Relaxed structures from a DFT study of F2 adsorbed on bare TiN(111), ending in Ti

They can include metastable forms and reference structures, such as a clean host or a free molecule. Learned potentials proposed many of the starting structures, and made any amorphous part.

A slab (F2N36O12Ti48, net moment 6.5 μB), relaxed in r2SCAN+rVV10 with the first 48 atoms held:
98
Lattice="10.3475 0 0 -5.1737 8.9612 0 0 0 25" pbc="T T F"
O 1.725 0 5
O 6.898 0 5
O -0.862 1.494 5
O 4.311 1.494 5
O 1.725 2.987 5
O 6.898 2.987 5
O -0.862 4.481 5
O 4.311 4.481 5
O -3.449 5.974 5
O 1.725 5.974 5
O -0.862 7.468 5
O 4.311 7.468 5
Ti 3.449 0 5.95
Ti 8.623 0 5.95
Ti 0.862 1.494 5.95
Ti 6.036 1.494 5.95
Ti -1.725 2.987 5.95
Ti 3.449 2.987 5.95
Ti 0.862 4.481 5.95
Ti 6.036 4.481 5.95
Ti -1.725 5.974 5.95
Ti 3.449 5.974 5.95
Ti -4.311 7.468 5.95
Ti 0.862 7.468 5.95
N 0 0 7.17
N 5.174 0 7.17
N 2.587 1.494 7.17
N 7.761 1.494 7.17
N 0 2.987 7.17
N 5.174 2.987 7.17
N -2.587 4.481 7.17
N 2.587 4.481 7.17
N 0 5.974 7.17
N 5.174 5.974 7.17
N -2.587 7.468 7.17
N 2.587 7.468 7.17
Ti 1.725 0 8.389
Ti 6.898 0 8.389
Ti -0.862 1.494 8.389
Ti 4.311 1.494 8.389
Ti 1.725 2.987 8.389
Ti 6.898 2.987 8.389
Ti -0.862 4.481 8.389
Ti 4.311 4.481 8.389
Ti -3.449 5.974 8.389
Ti 1.725 5.974 8.389
Ti -0.862 7.468 8.389
Ti 4.311 7.468 8.389
N 3.449 0.001 9.63
N 8.625 0.005 9.628
N 0.863 1.5 9.627
N 6.037 1.494 9.627
N -1.725 2.993 9.629
N 3.452 2.988 9.627
N 0.865 4.484 9.625
N 6.04 4.483 9.629
N -1.724 5.978 9.63
N 3.452 5.977 9.626
N -4.308 7.472 9.629
N 0.865 7.471 9.625
Ti 0.001 0 10.866
Ti 2.59 1.492 10.868
Ti 7.765 1.5 10.868
Ti -0.008 2.995 10.868
Ti 5.174 2.989 10.867
Ti -2.585 4.482 10.872
Ti 2.592 4.481 10.863
Ti -0.006 5.976 10.864
Ti 5.17 5.977 10.86
Ti -2.585 7.467 10.873
Ti 2.594 7.469 10.863
Ti -0.007 8.956 10.869
N 1.728 0.006 12.095
N 6.904 0.005 12.077
N -0.857 1.496 12.072
N 4.317 1.501 12.074
N 1.731 2.993 12.076
N 6.901 2.991 12.096
N -0.859 4.469 12.091
N 4.3 4.481 12.071
N -3.439 5.979 12.114
N 1.74 5.98 12.074
N -0.86 7.491 12.093
N 4.301 7.478 12.072
Ti 3.446 0.015 13.226
Ti 8.636 0.025 13.203
Ti 0.846 1.527 13.197
Ti 6.023 1.481 13.198
Ti -1.726 2.995 13.228
Ti 3.462 2.986 13.206
Ti 0.883 4.502 13.196
Ti 6.02 4.48 13.21
Ti -1.657 5.984 13.22
Ti 3.486 5.985 13.204
Ti 0.883 7.464 13.198
Ti 6.02 7.491 13.212
F 7.727 4.522 14.441
F -2.619 7.439 14.441

A slab (F2N36O12Ti48, net moment 6.9 μB), relaxed in r2SCAN+rVV10 with the first 48 atoms held:
98
Lattice="10.3475 0 0 -5.1737 8.9612 0 0 0 25" pbc="T T F"
O 1.725 0 5
O 6.898 0 5
O -0.862 1.494 5
O 4.311 1.494 5
O 1.725 2.987 5
O 6.898 2.987 5
O -0.862 4.481 5
O 4.311 4.481 5
O -3.449 5.974 5
O 1.725 5.974 5
O -0.862 7.468 5
O 4.311 7.468 5
Ti 3.449 0 5.95
Ti 8.623 0 5.95
Ti 0.862 1.494 5.95
Ti 6.036 1.494 5.95
Ti -1.725 2.987 5.95
Ti 3.449 2.987 5.95
Ti 0.862 4.481 5.95
Ti 6.036 4.481 5.95
Ti -1.725 5.974 5.95
Ti 3.449 5.974 5.95
Ti -4.311 7.468 5.95
Ti 0.862 7.468 5.95
N 0 0 7.17
N 5.174 0 7.17
N 2.587 1.494 7.17
N 7.761 1.494 7.17
N 0 2.987 7.17
N 5.174 2.987 7.17
N -2.587 4.481 7.17
N 2.587 4.481 7.17
N 0 5.974 7.17
N 5.174 5.974 7.17
N -2.587 7.468 7.17
N 2.587 7.468 7.17
Ti 1.725 0 8.389
Ti 6.898 0 8.389
Ti -0.862 1.494 8.389
Ti 4.311 1.494 8.389
Ti 1.725 2.987 8.389
Ti 6.898 2.987 8.389
Ti -0.862 4.481 8.389
Ti 4.311 4.481 8.389
Ti -3.449 5.974 8.389
Ti 1.725 5.974 8.389
Ti -0.862 7.468 8.389
Ti 4.311 7.468 8.389
N 3.45 0.002 9.629
N 8.624 0.004 9.629
N 0.856 1.499 9.629
N 6.037 1.497 9.627
N -1.727 2.993 9.629
N 3.451 2.99 9.627
N 0.865 4.484 9.629
N 6.04 4.488 9.629
N -1.722 5.981 9.631
N 3.455 5.975 9.629
N -4.307 7.473 9.631
N 0.87 7.465 9.629
Ti 2.577 1.498 10.85
Ti 0.009 8.955 10.85
Ti 7.757 1.496 10.871
Ti -0.011 2.991 10.864
Ti 5.176 2.991 10.862
Ti -2.578 4.492 10.87
Ti 2.591 4.479 10.871
Ti -0.003 5.971 10.87
Ti 5.179 5.987 10.87
Ti -2.584 7.472 10.879
Ti 2.595 7.46 10.864
Ti 5.173 8.957 10.87
N 4.321 1.51 12.026
N 1.736 0.006 12.101
N 6.901 0.011 12.083
N 9.473 1.502 12.078
N 1.733 2.995 12.083
N 6.896 2.985 12.081
N -0.855 4.477 12.088
N 4.31 4.478 12.081
N -3.441 5.988 12.104
N 1.738 5.968 12.078
N -0.863 7.481 12.101
N 4.304 7.473 12.088
Ti 8.625 0.01 13.199
Ti 3.483 0.059 13.22
Ti 0.84 1.522 13.188
Ti 8.606 3.007 13.207
Ti 0.87 4.488 13.2
Ti 6.036 4.481 13.188
Ti -1.705 5.989 13.229
Ti 3.475 5.969 13.207
Ti -4.309 7.492 13.229
Ti 0.898 7.463 13.188
Ti 5.999 1.501 13.251
Ti 3.474 2.96 13.251
F -2.578 7.483 14.457
F 4.32 1.509 14.559

A slab (F2N36O12Ti48, net moment 3.3 μB), relaxed in rev-vdW-DF2 with the first 48 atoms held:
98
Lattice="10.362 0 0 -5.181 8.9737 0 0 0 25.035" pbc="T T F"
O 1.727 0 5.007
O 6.908 0 5.007
O -0.863 1.496 5.007
O 4.317 1.496 5.007
O 1.727 2.991 5.007
O 6.908 2.991 5.007
O -0.863 4.487 5.007
O 4.317 4.487 5.007
O -3.454 5.982 5.007
O 1.727 5.982 5.007
O -0.863 7.479 5.007
O 4.317 7.479 5.007
Ti 3.454 0 5.958
Ti 8.635 0 5.958
Ti 0.863 1.496 5.958
Ti 6.045 1.496 5.958
Ti -1.727 2.991 5.958
Ti 3.454 2.991 5.958
Ti 0.863 4.487 5.958
Ti 6.045 4.487 5.958
Ti -1.727 5.982 5.958
Ti 3.454 5.982 5.958
Ti -4.317 7.479 5.958
Ti 0.863 7.479 5.958
N 0 0 7.18
N 5.181 0 7.18
N 2.591 1.496 7.18
N 7.772 1.496 7.18
N 0 2.991 7.18
N 5.181 2.991 7.18
N -2.591 4.487 7.18
N 2.591 4.487 7.18
N 0 5.982 7.18
N 5.181 5.982 7.18
N -2.591 7.479 7.18
N 2.591 7.479 7.18
Ti 1.727 0 8.401
Ti 6.908 0 8.401
Ti -0.863 1.496 8.401
Ti 4.317 1.496 8.401
Ti 1.727 2.991 8.401
Ti 6.908 2.991 8.401
Ti -0.863 4.487 8.401
Ti 4.317 4.487 8.401
Ti -3.454 5.982 8.401
Ti 1.727 5.982 8.401
Ti -0.863 7.479 8.401
Ti 4.317 7.479 8.401
N 3.453 0.001 9.642
N 8.638 0.005 9.639
N 0.864 1.501 9.638
N 6.045 1.496 9.637
N -1.728 2.997 9.641
N 3.457 2.992 9.639
N 0.865 4.49 9.636
N 6.048 4.49 9.641
N -1.728 5.986 9.643
N 3.458 5.985 9.638
N -4.314 7.482 9.64
N 0.865 7.48 9.636
Ti 2.592 1.494 10.881
Ti 7.774 1.502 10.88
Ti -0.005 2.996 10.877
Ti 5.183 2.995 10.878
Ti -2.589 4.486 10.886
Ti 2.592 4.487 10.874
Ti -0.004 5.984 10.875
Ti 5.18 5.985 10.875
Ti -2.589 7.479 10.887
Ti 2.593 7.48 10.874
Ti -5.179 8.972 10.878
Ti -0.005 8.971 10.879
N 1.727 0.011 12.119
N 6.913 0.003 12.101
N -0.862 1.497 12.103
N 4.32 1.502 12.102
N 1.734 2.996 12.102
N 6.906 2.987 12.119
N -0.854 4.478 12.116
N 4.309 4.489 12.102
N -3.452 5.986 12.129
N 1.74 5.987 12.101
N -0.854 7.495 12.116
N 4.309 7.485 12.103
Ti 8.645 0.016 13.209
Ti 0.844 1.534 13.2
Ti 6.028 1.474 13.201
Ti -1.733 3.01 13.235
Ti 3.466 2.992 13.211
Ti 0.888 4.502 13.197
Ti 6.045 4.477 13.222
Ti -1.696 5.99 13.229
Ti 3.482 5.99 13.207
Ti -4.318 7.505 13.223
Ti 0.888 7.476 13.2
Ti -1.731 8.971 13.234
F 7.735 4.518 14.496
F -2.628 7.457 14.495

A slab (F2N36O12Ti48, net moment 2.9 μB), relaxed in vdW-DF2 with the first 48 atoms held:
98
Lattice="10.6041 0 0 -5.3021 9.1834 0 0 0 25.62" pbc="T T F"
O 1.768 0 5.124
O 7.069 0 5.124
O -0.883 1.531 5.124
O 4.418 1.531 5.124
O 1.768 3.061 5.124
O 7.069 3.061 5.124
O -0.883 4.592 5.124
O 4.418 4.592 5.124
O -3.535 6.122 5.124
O 1.768 6.122 5.124
O -0.883 7.653 5.124
O 4.418 7.653 5.124
Ti 3.534 0 6.098
Ti 8.837 0 6.098
Ti 0.883 1.531 6.098
Ti 6.186 1.531 6.098
Ti -1.768 3.061 6.098
Ti 3.534 3.061 6.098
Ti 0.883 4.592 6.098
Ti 6.186 4.592 6.098
Ti -1.768 6.122 6.098
Ti 3.534 6.122 6.098
Ti -4.418 7.653 6.098
Ti 0.883 7.653 6.098
N 0 0 7.348
N 5.302 0 7.348
N 2.651 1.531 7.348
N 7.953 1.531 7.348
N 0 3.061 7.348
N 5.302 3.061 7.348
N -2.651 4.592 7.348
N 2.651 4.592 7.348
N 0 6.122 7.348
N 5.302 6.122 7.348
N -2.651 7.653 7.348
N 2.651 7.653 7.348
Ti 1.768 0 8.597
Ti 7.069 0 8.597
Ti -0.883 1.531 8.597
Ti 4.418 1.531 8.597
Ti 1.768 3.061 8.597
Ti 7.069 3.061 8.597
Ti -0.883 4.592 8.597
Ti 4.418 4.592 8.597
Ti -3.535 6.122 8.597
Ti 1.768 6.122 8.597
Ti -0.883 7.653 8.597
Ti 4.418 7.653 8.597
N 3.533 0 9.864
N 8.839 0.004 9.86
N 0.884 1.536 9.86
N 6.186 1.53 9.859
N -1.769 3.066 9.864
N 3.537 3.061 9.86
N 0.885 4.595 9.858
N 6.19 4.593 9.864
N -1.769 6.125 9.867
N 3.538 6.125 9.859
N -4.414 7.656 9.864
N 0.885 7.654 9.858
Ti 0.002 -0.001 11.129
Ti 2.652 1.528 11.131
Ti 7.956 1.536 11.13
Ti -0.008 3.07 11.129
Ti 5.304 3.063 11.128
Ti -2.651 4.59 11.142
Ti 2.655 4.591 11.127
Ti -0.006 6.123 11.122
Ti 5.301 6.123 11.121
Ti -2.651 7.653 11.142
Ti 2.655 7.654 11.127
Ti -0.008 9.175 11.131
N 1.768 0.008 12.406
N 7.074 0.002 12.383
N -0.88 1.528 12.38
N 4.422 1.54 12.38
N 1.773 3.065 12.383
N 7.069 3.059 12.407
N -0.878 4.579 12.403
N 4.407 4.592 12.379
N -3.531 6.125 12.415
N 1.781 6.126 12.382
N -0.878 7.672 12.403
N 4.407 7.659 12.38
Ti 3.539 0.02 13.547
Ti 8.847 0.016 13.519
Ti 6.169 1.505 13.506
Ti 0.864 1.571 13.507
Ti -1.763 3.056 13.549
Ti 3.547 3.061 13.521
Ti 0.909 4.609 13.505
Ti 6.165 4.585 13.533
Ti -1.706 6.129 13.541
Ti 3.568 6.129 13.516
Ti 0.909 7.647 13.507
Ti 6.164 7.676 13.535
F 7.916 4.609 14.799
F -2.688 7.644 14.798

A slab (F2N36O12Ti48, net moment 4.9 μB), relaxed in RPBE with the first 48 atoms held:
98
Lattice="10.4686 0 0 -5.2343 9.066 0 0 0 25.2925" pbc="T T F"
O 1.745 0 5.059
O 6.979 0 5.059
O -0.872 1.512 5.059
O 4.361 1.512 5.059
O 1.745 3.022 5.059
O 6.979 3.022 5.059
O -0.872 4.533 5.059
O 4.361 4.533 5.059
O -3.489 6.044 5.059
O 1.745 6.044 5.059
O -0.872 7.555 5.059
O 4.361 7.555 5.059
Ti 3.489 0 6.02
Ti 8.724 0 6.02
Ti 0.872 1.512 6.02
Ti 6.107 1.512 6.02
Ti -1.745 3.022 6.02
Ti 3.489 3.022 6.02
Ti 0.872 4.533 6.02
Ti 6.107 4.533 6.02
Ti -1.745 6.044 6.02
Ti 3.489 6.044 6.02
Ti -4.361 7.555 6.02
Ti 0.872 7.555 6.02
N 0 0 7.254
N 5.234 0 7.254
N 2.617 1.512 7.254
N 7.852 1.512 7.254
N 0 3.022 7.254
N 5.234 3.022 7.254
N -2.617 4.533 7.254
N 2.617 4.533 7.254
N 0 6.044 7.254
N 5.234 6.044 7.254
N -2.617 7.555 7.254
N 2.617 7.555 7.254
Ti 1.745 0 8.487
Ti 6.979 0 8.487
Ti -0.872 1.512 8.487
Ti 4.361 1.512 8.487
Ti 1.745 3.022 8.487
Ti 6.979 3.022 8.487
Ti -0.872 4.533 8.487
Ti 4.361 4.533 8.487
Ti -3.489 6.044 8.487
Ti 1.745 6.044 8.487
Ti -0.872 7.555 8.487
Ti 4.361 7.555 8.487
N 3.489 0 9.741
N 8.726 0.005 9.738
N 0.873 1.517 9.737
N 6.107 1.511 9.737
N -1.746 3.028 9.741
N 3.492 3.023 9.738
N 0.875 4.537 9.736
N 6.111 4.535 9.74
N -1.745 6.047 9.743
N 3.494 6.047 9.737
N -4.358 7.559 9.74
N 0.875 7.557 9.736
Ti 0.002 0 10.99
Ti 2.619 1.509 10.993
Ti 7.855 1.518 10.993
Ti -0.008 3.03 10.991
Ti 5.236 3.025 10.991
Ti -2.615 4.533 11.002
Ti 2.621 4.533 10.989
Ti -0.005 6.046 10.989
Ti 5.234 6.046 10.987
Ti -2.615 7.555 11.003
Ti 2.622 7.557 10.988
Ti -0.007 9.061 10.993
N 1.745 0.012 12.247
N 6.985 0.003 12.224
N -0.869 1.512 12.223
N 4.365 1.519 12.223
N 1.752 3.028 12.225
N 6.978 3.019 12.248
N -0.863 4.525 12.245
N 4.353 4.535 12.222
N 1.759 6.049 12.223
N -0.863 7.573 12.246
N 4.353 7.563 12.223
N -3.486 6.048 12.264
Ti 8.735 0.018 13.342
Ti 6.09 1.488 13.335
Ti 0.853 1.553 13.334
Ti 3.503 3.024 13.346
Ti 0.901 4.551 13.333
Ti 3.519 6.053 13.342
Ti 0.901 7.553 13.336
Ti 3.489 0.009 13.366
Ti -1.746 3.033 13.367
Ti 6.098 4.523 13.352
Ti -1.706 6.053 13.359
Ti -4.371 7.585 13.354
F 7.817 4.549 14.657
F -2.651 7.55 14.657
